Simulation summary

Task: estimate the PBE result for a neutral S-on-Ge antisite in CuGeInS4 [I-4] (35-atom cell, from the pure elements).
Answer: energy of formation 3.25 eV

Q: What does PBEsol give for TaNb3O8 [Cmmm]?
A: The cell length a is 6.948 Å, the unit-cell parameter b is 6.962 Å, the c-axis length is 5.787 Å, the ρ is 6.973 g cm⁻³, the average nearest-neighbour interatomic distance is 2.009 Å and the minimum nearest-neighbour distance is 1.992 Å.

Task: estimate the MACE-MPA-0+D3(BJ) (machine-learned potential) result for a nanosheet of GaSe [P-6m2] (1 layer).
Answer: energy of cleavage 0.32 J/m2

Q: What does PBE give for an Ag-on-Ni substitution in CoNiSi4 [P4/mmm] (1 in 4)?
A: The cell length a is 3.851 Å, the c-axis length is 5.480 Å, the average of the 8 shortest interatomic distances from the doping site is 2.511 Å and the relative change in volume per atom is 4.238 %.

Task: estimate the PBE result for a (11-20)-oriented HgTe2Zn surface [R3m] (11.3 Å film).
Answer: IP 5.06 eV

Q: What does HSE06@PBE give for a (010)-oriented AlGaN4Y2 surface [Cm] (3.5 Å film)?
A: The computed direct gap Eg,dir is 2.686 eV.

Q: What does PBEsol give for a (11-20)-oriented Al2Co surface [P-3m1] (6.9 Å film)?
A: The DOS near EF (about ±0.2 eV) is 0.814 states/eV per atom, the spin polarization near the Fermi level is -34.65 % and the largest local magnetic moment (spin contribution) is 1.123 Bohr magnetons.

Task: estimate the PBE result for AlLiS2 [I-42d].
Answer: Debye temperature (elastic) 407.7 K

Q: What does LDA give for a (010)-oriented CN2Ta3 surface [Amm2] (4.6 Å film)?
A: The electron work function is 4.37 eV.

Q: What does LDA give for Fe3MnNiPt [P4mm] (remark: doubtful)?
A: The total magnetic moment per atom is 1.01 μ_B/atom.

Q: What does r2SCAN+D3(BJ) give for a Cd-on-In substitution in AlGaInP3 [P3m1] (1 in 4) (remark: doubtful: it includes the strain energy of another functional's geometry)?
A: The energy of substitution is 1.15 eV.

Task: estimate the rev-vdW-DF2 result for a (001)-oriented rock-salt InN surface [Fm-3m] (11.6 Å film) (remark: doubtful).
Answer: electron work function 4.49 eV

Task: estimate the PBE+D3(BJ) result for LiSi2N3 [Cmc21].
Answer: computed direct gap Eg,dir 5.777 eV

Q: What does r2SCAN give for a (11-20)-oriented Mg3O4Zn surface [R-3m] (4.5 Å film)?
A: The IP is 4.42 eV.

Q: What does PBE give for Ba3Nb2O9Sr [P-3m1]?
A: The cell length a is 6.007 Å and the c-axis length is 7.753 Å.

Task: estimate the HSE06@PBE result for the (110) surface of Ge2N2O [Imm2] (11.8 Å film).
Answer: computed direct gap Eg,dir 3.095 eV

Q: What does LDA give for a nanosheet of Br2CrGaS2 [Pmm2] (1 layer)?
A: The largest local magnetic moment (spin contribution) is 3.096 Bohr magnetons.

Q: What does PBEsol give for a Cd-on-Al substitution in AlGaIn2O6 [P-6m2] (1 in 4)?
A: The cell length a is 3.332 Å, the c-axis length is 12.05 Å, the average of the 5 shortest interatomic distances from the doping site is 2.132 Å and the relative change in volume per atom is 2.934 %.

Q: What does PBEsol give for Si substituting for Ga (site 1 of 3) in InGa3O6 [Cm] (16.7% Si)?
A: The cell length a is 11.66 Å, the unit-cell parameter b is 3.111 Å, the c-axis length is 6.720 Å, the average of the 6 shortest interatomic distances from the doping site is 1.832 Å and the relative change in volume per atom is -1.256 %.

Task: estimate the HSE06@PBE result for a (110)-oriented GaO4Ta surface [I4_1/amd] (6.8 Å film).
Answer: conduction band minimum below the vacuum level 4.00 eV

Task: estimate the PBE result for Ba2ZrTiO6 [P4mm].
Answer: cell length a 5.797 Å and c-axis length 4.235 Å

Q: What does PBE+D3(BJ) give for the (010) surface of B3N2P [Cm] (8.0 Å film)?
A: The electron work function is 5.49 eV.

Task: estimate the PET-OMat-S (machine-learned potential) result for a (110)-oriented CdInLiNi surface [F-43m] (9.0 Å film).
Answer: surface energy 0.85 J/m2

Task: estimate the HSE06@PBE result for an In-on-Zr substitution in a sheet of Cl2HfN2Zr (1 in 4) (remark: doubtful).
Answer: IP 7.58 eV